Calculated properties

[DFT-PBE] ScGaN2 (space group R-3m): bulk modulus = 200 GPa
[mBJ] Mg2SiGeO6 (space group Cm): hole mass (harmonic mean over directions) = 3.617 m_e
[rSCAN] Li2NbSe2 (space group P-4m2), +0.8% (001) biaxial strain: density of states within about 0.2 eV of the Fermi level = 0.710 states/eV per atom, energy relative to the unstrained cell = 0.672 meV/atom, mean in-plane stress, positive in tension = 0.524 GPa
[DFT-PBE] AlBN2 (space group P3m1), -0.8% (0001) biaxial strain: mean electronic relative permittivity = 4.893
[HSE03] cubic silver(I) oxide: calculated smallest direct gap = 0.877 eV [observed: band gap 1.46 eV]
[DFT (LDA)] Ag2GaInTe4 (space group Fmm2), [010] axis strained uniaxially by +2.4%: longest distance from In to its first shell of neighbours = 2.828 Å, mean transverse strain = -0.847 %
[DFT-PBEsol] Ge2HfO8Si (space group Pm), -0.8% (001) biaxial strain: energy relative to the unstrained cell = 1.451 meV/atom, mean in-plane stress, positive in tension = -2.976 GPa
[DFT-PBE] MoVC2 (space group P-3m1): volume = 10.0 Å³ per atom